Si0.5Ge0.5(100) with OH and H coadsorbed at the Si and Ge sites, respectively, of every dimer, on alternate sides of the row, surface Si atom (bonded to O and 2 Si, and to F of the adsorbate; 1.6 Å below the adsorbate-free surface's top heavy atom) beside reacted MoF6 (split into F5Mo (on Ge) and F (on Si)), adsorbed at an areal density of 0.82/nm²; HSE06 ΔSCF on r2SCAN+rVV10 geometries (remark: its lab check passed, but had no case like this; one random arrangement of the alloy; other products may be lower); Si 2p3/2 core ionization energy (relative to the vacuum level of the surface with no adsorbate, calibrated using one experimental peak): 105.72 eV; Si 2p3/2 BE shift from the substrate signal: 1.98 eV
polar orthorhombic (Pca21) ZrO2 with Y on 12.5% of the cation sites and W on 6.25% of the cation sites, stress-free, one quasi-random Zr26Y4W2O64 cell, uniform polarization reversal with oxygen crossing the cation planes, through Pbcm; LDA (remark: the same calculation in r2SCAN+rVV10 missed its lab check; real films switch at far lower fields); forward-switching intrinsic E_c, from the steepest gradient of the energy–polarization path: 18.2 MV/cm; intrinsic coercive field for backward switching, from the steepest slope of the energy path: 20.0 MV/cm
the aqueous cleavage of the Si-O bond of Si(OSiH3)2(OH)-OH (a cluster model of SiO2) by HF2⁻ with NH4⁺, 3 further explicit waters, etchant at 1 mol/L, its parts already together, associative path; ωB97M-V/SMD//B3LYP-D4 (remark: this method missed its lab check); ΔE(TS3, Si–O cleavage) relative to isolated reactants: -44.8 kJ mol⁻¹; ΔE_elec of the product complex vs. separated reactants: -58.0 kJ mol⁻¹
reaction of IrCl(CO)3 with SiH2Cl2 to form Ir(SiHCl2)(CO)3 and HCl in the gas phase; transition-state theory with Eckart tunneling on PBE0-D3(BJ)//ωB97X-D3(BJ) (remark: not checked against measurements); log10 of the high-pressure-limit rate constant (cm³ molecule⁻¹ s⁻¹) at 100 °C: -19.8; log10 of the high-pressure-limit rate constant (cm³ molecule⁻¹ s⁻¹) at 200 °C: -18.8; log10 of the high-pressure-limit rate constant (cm³ molecule⁻¹ s⁻¹) at 300 °C: -18.0; log10 of the high-pressure-limit rate constant (cm³ molecule⁻¹ s⁻¹) at 400 °C: -17.5